First-principles data

formula & space group & system & functional & remark & result \\
\hline
reidite (zirconium(IV) silicate) & I4_1/a & Ce replacing Zr (Ce_{Zr}) & r2SCAN with HSE06 band edges & - & ZPL (h⁺ capture at q = -1) 3.71 eV; Franck-Condon shift d_FC for capture of a hole by a center of charge -1 0.81 eV; mean phonon energy of the q → q + 1 hole-capture transition with q = -1 81 meV; lower limit of the Huang-Rhys parameter for hole capture at q = -1 10.0; ΔE_b (classical, nonradiative hole capture, q = -1) 2.62 eV; vertical emission energy for radiative hole capture by the -1 state 2.91 eV \\
Magnéli phase tetravanadium heptoxide & - & - & r2SCAN & - & magnetic moment per atom 0.55 μB/atom \\
Sr2Ge3O8 & C2/m & La on Sr's site & r2SCAN with HSE06 band edges & - & number of unpaired electrons per defect of charge +1 0.00; number of unpaired electrons per defect of charge 0 1; number of unpaired electrons per defect of charge -1 0.00 \\
monoclinic IrSbP & P2_1/c & P vacancy (V_{P}), in the growth that favours it most & r2SCAN with HSE06 band edges & further charges may be stable & ΔH_f (E_F = E_VBM + E_g/2) 2.00 eV \\
monoclinic BaMo2O16P4(10-2) surface & P2_1/c & top layer O (out of 3 O), then 2 O (out of 3 O) and P, from the bulk band edges & r2SCAN+U & - & electron affinity χ 5.96 eV \\
monoclinic tricalcium tungstate & P2_1/c & Li replacing Ca (Li_{Ca}), site 2a at 0 0 0 & HSE06 & further charges may be stable & (3+/+) defect level above the top of the valence band 1.17 eV; (3+/+) defect level below the bottom of the conduction band 3.57 eV; (+/−) defect level above the top of the valence band 1.23 eV; (+/−) defect level below the bottom of the conduction band 3.51 eV \\
rhombohedral W2Zn2SrBa3O12 & R3m & La replacing Ba (La_{Ba}), site 3a at 0 0 0.5 & r2SCAN with HSE06 band edges & further charges may be stable & photoluminescence linewidth at room temperature for recombination of a valence-band hole with the defect in charge state 0 0.66 eV \\
tetragonal Ga2Pd2La(100) surface & P4/nmm & top layer Ga2Pd2La, then Ga2Pd2La & r2SCAN & - & mean in-plane tensile surface stress 0.7 N/m \\
takedaite (tricalcium borate) & - & Si replacing B (Si_{B}) & r2SCAN with HSE06 band edges & - & number of unpaired electrons per defect of charge +1 0.00; number of unpaired electrons per defect of charge 0 1; number of unpaired electrons per defect of charge -1 0.00 \\
monoclinic CdCu2GeTe3S & Cm & Dy replacing Cd (Dy_{Cd}) & HSE06 & 4f levels left out & (+/0) defect level above the top of the valence band 0.74 eV; (+/0) defect level below the bottom of the conduction band 0.02 eV \\
tetragonal InPd2Y2(100) surface & P4/mbm & top layer In, then Pd and, on the other side, top layer Pd, then Y & r2SCAN & - & average surface energy of the two slab faces 1.32 J/m2; azimuthally averaged mean surface stress (tensile > 0) 0.6 N/m \\
orthorhombic TiCa2O4 & Pnma & Cl replacing O (Cl_{O}), site 8d at 0.16 0.54 0.28, in the growth that favours it most & r2SCAN with HSE06 band edges & - & ΔH_f (E_F = E_VBM + E_g/2) 0.34 eV \\